## FeCoSi4 [R-3m], Al(Fe) center, 1 of 4 replaced
LDA results
density of states within about 0.4 eV of the Fermi energy: 0.445 states/eV per atom

## LaAg2Mg [Fm-3m]
GGA-PBEsol results
density of states within about 0.4 eV of the Fermi energy: 0.728 states/eV per atom

## In2CN [R-3m]
PBE+D3(BJ) results
density of states within about 0.4 eV of the Fermi energy: 0.417 states/eV per atom

## HfZr7N8 [C2/m]
GGA-PBEsol results
density of states within about 0.4 eV of the Fermi energy: 0.317 states/eV per atom

## WHf3Se8 [Pmm2], S substituting for Se (site 2 of 4), 1 in 16
optB88-vdW results
density of states within about 0.4 eV of the Fermi energy: 0.404 states/eV per atom

## RhAl3 [P4/mmm]
GGA-PBE results
density of states within about 0.4 eV of the Fermi energy: 0.402 states/eV per atom

## WN (tungsten mononitride) [P63mc], (10-10) slab, 10.0 Å thick film
GGA-PBEsol results
density of states within about 0.4 eV of the Fermi energy: 0.603 states/eV per atom

## TaAl [R-3m], neutral V(Ta) center, 32-atom simulation cell
GGA-PBE results
density of states within about 0.4 eV of the Fermi energy: 0.697 states/eV per atom